Q: What does PBEsol give for the Sc-Ag-Cu-In compound ScAgCuIn (F-43m) (+1% equibiaxial strain in (001))?
A: The DOS within ~0.2 eV of EF is 0.382 states/eV per atom, the Fermi velocity averaged over the Fermi surface is 5.939 10⁵ m/s, the ΔE vs. the undeformed cell is 0.996 meV per atom and the mean in-plane stress σ∥ (positive = tensile) is 0.853 GPa.

Q: What does PBEsol give for RbAgAlF6 (rubidium silver aluminum fluoride) (C2) (at the lattice parameters of RbAgGaF6) (remark: doubtful: the average over energy may be far from the value at the Fermi level itself, and can even change the other way)?
A: The DOS within ~0.2 eV of EF is 0.657 states/eV per atom.

Q: What does r2SCAN give for the Mg-Sn compound MgSn2 (R32) (remark: doubtful)?
A: The DOS within ~0.2 eV of EF is 0.451 states/eV per atom and the c-axis Drude plasma frequency is 6.563 eV.

Task: estimate the HSE06 result for the Co-Cu compound CoCu5 (P4/mmm).
Answer: DOS within ~0.2 eV of EF 0.277 states/eV per atom, spin polarisation in the vicinity of the Fermi level -26.60 % and largest local spin magnetic moment μ_spin 2.266 Bohr magnetons

Task: estimate the HSE06 result for BaCaZn2Ge2 (barium calcium zinc germanide) (P-3m1).
Answer: DOS within ~0.2 eV of EF 0.108 states/eV per atom

Q: What does PBEsol give for the Y-Au-Cd compound Y4Au3Cd (P4/mmm) (at the lattice parameters of Y4Au3Zn)?
A: The DOS within ~0.2 eV of EF is 0.696 states/eV per atom.

Q: What does LDA give for GaIn3As4 (P2/m) (at 6 GPa)?
A: The DOS within ~0.2 eV of EF is 0.363 states/eV per atom.

Task: estimate the r2SCAN result for NbCu (P4/mmm).
Answer: DOS within ~0.2 eV of EF 0.792 states/eV per atom and Fermi velocity averaged over the Fermi surface 5.599 10⁵ m/s

Task: estimate the LDA result for Ba2IrO6 (barium iridium oxide) (Fm-3m).
Answer: DOS within ~0.2 eV of EF 0.591 states/eV per atom

Task: estimate the WC result for the Ca-Al-Cd compound Ca3Al4Cd2 (P-62m) (remark: doubtful).
Answer: DOS within ~0.2 eV of EF 0.447 states/eV per atom

Q: What does LDA (VWN) give for the Nb-Ta-Mo compound NbTa2Mo3 (Cmm2)?
A: The DOS within ~0.2 eV of EF is 0.725 states/eV per atom.

Q: What does HISS+SOC give for the Sr-Pd-Cu compound SrPdCu4 (F-43m)?
A: The DOS within ~0.2 eV of EF is 0.181 states/eV per atom.

Task: estimate the HSE06 result for Ba3CaN2O (P4/mmm).
Answer: DOS within ~0.2 eV of EF 0.211 states/eV per atom

Task: estimate the PBEsol result for the Mg-Zr-Au-Zn compound MgZrAuZn (F-43m) (at the lattice parameters of MgZrAuAg).
Answer: DOS within ~0.2 eV of EF 0.425 states/eV per atom and Fermi velocity averaged over the Fermi surface 5.560 10⁵ m/s

Q: What does SCAN+rVV10 give for YMn2GeSi (I4mm)?
A: The DOS within ~0.2 eV of EF is 0.501 states/eV per atom, the spin polarisation in the vicinity of the Fermi level is -40.72 % and the largest local spin magnetic moment μ_spin is 2.368 Bohr magnetons.

Q: What does LDA give for CaMgYWO6 (Cm)?
A: The DOS within ~0.2 eV of EF is 0.483 states/eV per atom.

Q: What does PBEsol give for Sr2ZrFeO6 (strontium zirconium iron oxide) (Fm-3m)?
A: The DOS within ~0.2 eV of EF is 0.348 states/eV per atom, the spin polarisation in the vicinity of the Fermi level is -100 % and the largest local spin magnetic moment μ_spin is 1.617 Bohr magnetons.

Task: estimate the r2SCAN result for the Au-Ag-Sn compound AuAg4Sn (C2/m).
Answer: DOS within ~0.2 eV of EF 0.262 states/eV per atom

Task: estimate the optB88-vdW result for Ti5Si (titanium silicide) (R32).
Answer: DOS within ~0.2 eV of EF 0.961 states/eV per atom

Task: estimate the vdW-DF3-opt2 result for 1T-TaSe2 (ε_[1-100] = +2%, uniaxial).
Answer: DOS within ~0.2 eV of EF 0.537 states/eV per atom, Fermi velocity averaged over the Fermi surface 5.116 10⁵ m/s, ΔE vs. the undeformed cell 3.268 meV per atom and uniaxial stress (tension positive) 2.449 GPa

Q: What does PBEsol give for HfTaGaC (hafnium tantalum gallium carbide) (P-3m1) (-0.5% equibiaxial strain in (11-20))?
A: The DOS within ~0.2 eV of EF is 0.279 states/eV per atom, the ΔE vs. the undeformed cell is 0.862 meV per atom and the mean in-plane stress σ∥ (positive = tensile) is -1.847 GPa.

Q: What does r2SCAN give for PtTe2 (P-3m1)?
A: The DOS within ~0.2 eV of EF is 0.377 states/eV per atom and the Fermi velocity averaged over the Fermi surface is 5.079 10⁵ m/s.

Q: What does r2SCAN give for the Mg-La-Y compound MgLa2Y (I-4m2) (remark: doubtful: the average over energy may be far from the value at the Fermi level itself, and can even change the other way)?
A: The DOS within ~0.2 eV of EF is 1.402 states/eV per atom.

Task: estimate the rMS-RPBEl result for the W-Pd-Ag compound WPd2Ag (P4/mmm) (+0.75% equibiaxial strain in (001)).
Answer: DOS within ~0.2 eV of EF 0.432 states/eV per atom, Fermi velocity averaged over the Fermi surface 5.848 10⁵ m/s, ΔE vs. the undeformed cell 1.919 meV per atom and mean in-plane stress σ∥ (positive = tensile) 2.245 GPa